Computed values

low-density a-InGaZnO₄ (5.53 g/cm³) with interstitial H, mean over 4 sites with 2 In around the hydroxyl's O
functional: HSE06
remark: a learned potential made the glass; not checked against measurements
lowest single-hop barrier (charge +1, the proton moves to another O): 0.92 eV